Calculated properties

Task: estimate the r²SCAN+U result for CrUO6 (Cccm, orthorhombic) (no spin).
Answer: energy of formation -2.45 eV/atom

Task: estimate the r²SCAN result for Ba2CoTaO6 (I4/mmm, tetragonal).
Answer: energy of formation -2.77 eV/atom

Task: estimate the PBE result for Ta2WB5 (Cmcm).
Answer: energy of formation -0.59 eV/atom

Task: estimate the r²SCAN result for MnHfF6 (Fm-3m).
Answer: energy of formation -3.63 eV/atom

Task: estimate the HSE06 result for Sr2LuSbO6 (R-3, rhombohedral).
Answer: energy of formation -2.75 eV/atom

Task: estimate the PBEsol result for Co4Be3As (Im-3m, cubic).
Answer: energy of formation -0.35 eV/atom

Task: estimate the r²SCAN+U result for NiMn2F6 (P2/m, monoclinic).
Answer: energy of formation -2.68 eV/atom

Q: What does r²SCAN give for anticotunnite Cs2S?
A: The energy of formation is -1.22 eV/atom.
As measured, it has a formation enthalpy of -360 kJ/mol, or -1.24 eV/atom (298 K).

Task: estimate the r²SCAN result for ZrCrGe (P4/nmm, tetragonal).
Answer: energy of formation -0.62 eV/atom

Q: What does HSEsol give for RbLiAl2Se4 (Ima2)?
A: The energy of formation is -1.24 eV/atom.

Q: What does r²SCAN give for V3CAs (Pnma, orthorhombic) (no spin)?
A: The energy of formation is -0.59 eV/atom.

Q: What does r²SCAN give for CsK2Ag3Sb2 (R-3m, rhombohedral)?
A: The energy of formation is -0.45 eV/atom.